First-principles data

Task: estimate the r2SCAN meta-GGA result for the (100) surface of Pb5S4Se (space group C2/m) (18.5 Å film).
Answer: specific surface energy 0.41 J/m²

Task: estimate the PET-OMat-S+D3(BJ) (machine-learned potential) result for a sheet of Sn2SSe3 (space group P21/m) (1 layer).
Answer: energy of cleavage 0.34 J/m²

Q: What does DFT (PBEsol) give for monoclinic TiSiO4 (space group C2/m, No. 12)?
A: The mean atomic volume is 10.0 Å³/atom.

Q: What does PET-OMat-S (machine-learned potential) give for a (001) slab of orthorhombic MnFe2 (space group Fmmm, No. 69) (5.9 Å film)?
A: The specific surface energy is 2.50 J/m².